Formula	Space group	System	Functional	Result
Ca4MnS5	R-3m, No. 166	-	DFT-r2SCAN	calculated smallest valence-to-conduction band separation at the same k-point 2.18 eV
ordered Rb0.5Na0.5TaO3	P4/mmm, No. 123	-	DFT-r2SCAN	shear modulus 119.1 GPa; Young's modulus of elasticity 300 GPa
WCr2MnB4	Imm2, No. 44	spin-unpolarized	DFT-PBE	ρ 9.03 g/cm^3; energy of cohesion 6.12 eV atom⁻¹; DOS(E_F) 0.93 per eV per atom
LaMn2Ni4	P63/mmc	-	DFT-r2SCAN	net spin moment 1.34 μB/atom
ordered PdI0.5Br0.5Cl	Pc, No. 7	-	DFT-r2SCAN	calculated minimum vertical gap of the isolated monolayer minus its band gap 0.07 eV; isolated-layer ionization energy IE (work function if metallic) 6.24 eV; vacuum-level shift from one side of a freestanding layer to the other 1.00 eV; calculated bulk-to-monolayer band-gap widening 0.36 eV; isolated-layer net areal moment density m/A 0 μB per nm²
AlPO4 (aluminum orthophosphate)	Cc, No. 9	-	r2SCAN0	net spin moment 0.00 μB/atom
orthorhombic Ni3Sb	-	-	r2SCAN, harmonic	lowest optical phonon frequency ω_opt(Γ) in r2SCAN (< 0 if imaginary) 107 cm⁻¹; ω_max(Γ) (r2SCAN, no LO-TO splitting) 261 cm⁻¹; lowest cell-doubling phonon frequency (r2SCAN, negative if imaginary) 67 cm⁻¹; phonon ω_min (r2SCAN, negative if imaginary, else 0) 0 cm⁻¹; highest lattice vibrational frequency from the r2SCAN meta-GGA 261 cm⁻¹; mean vibrational frequency from the r²SCAN functional 164 cm⁻¹
CsFeS2	Immm	-	DFT-PBE	calculated smallest valence-to-conduction band separation at the same k-point 0.96 eV